Computed values

At the rev-vdW-DF2 level, OH(ads) on Rh(111) with an initial acetylacetonate coverage of 1.3 per nm² (1.57 nm² cell, acac: acetylacetonate) shows a shortest O–Rh bond length between adsorbate and surface of 2.11 angstrom and an O-H bond length of the adsorbed species of 0.99 angstrom.